formula, space group, method, net spin moment [μB/atom]
MgTiN2, R-3m, r2SCAN+rVV10, 0.00